r2SCAN meta-GGA run on the 180° domain wall on (21-30) in wurtzite GaN, an IDB* with a kink every 2½ cells, whose step moves those kinks, at +1% biaxial strain across the polar axis (remark: not checked against measurements) finished: wall energy = 345.3 mJ/m², Peierls energy barrier for one-step translation of the whole domain wall = 193.0 mJ/m², polarization change from one side of the DW to the other = 259.6 μC/cm²
HSE06 on r2SCAN+rVV10 geometries run on 180° domain wall parallel to (10-10) in LiI (wurtzite, P6_3mc), the zigzag inversion boundary IDB*, at +3% biaxial strain across the polar axis (remark: not checked against measurements) finished: wall energy = 15 mJ/m², Peierls energy barrier for one-step translation of the whole domain wall = 38.6 mJ/m²
HSE06 on r2SCAN+rVV10 geometries run on 180° domain wall parallel to (10-10) in Al0.574Mg0.213Zr0.213N (wurtzite, P6_3mc), the zigzag inversion boundary IDB*, one random arrangement of 216 sites (remark: not checked against measurements) finished: wall energy = 165 mJ/m²
r2SCAN+rVV10 run on the 180° domain wall on (21-30) in wurtzite Al0.583Sc0.417N, an IDB* with a kink every 2½ cells, whose step moves those kinks, one random arrangement of 216 sites (remark: not checked against measurements) finished: wall energy = 199 mJ/m²